Calculated properties

BEEF-vdW on rev-vdW-DF2 geometries run on bare anatase TiO2(101), ordered monolayer of the thiol C6H6S (R-SH → RS* + H*, R = phenyl, H* on a surface anion) (remark: not checked against measurements; a small difference, which magnifies errors) finished: ΔE_rxn per additional molecule for a coverage change from 3.45 to 5.17 nm⁻² (exothermic if negative) = 0.8 eV